Calculated properties

Compound  Case  Functional  Remark  Free-surface segregation energy from its most stable form, which pushes one Co off its site into an interstice, in bulk CoSi2 (negative if bound) (solute at its most stable site on either fracture surface) [eV]
interstitial boron at the Σ = 5 (310)[001] symmetrical tilt grain boundary in fluorite-type CoSi$_2$  one impurity atom per 0.89 nm²  DFT (r2SCAN)  not checked against measurements; it's nearly two separate defects in one place; may depend strongly on the coverage; the host has moments that may be an artifact; the fracture surfaces are metastable  -1.09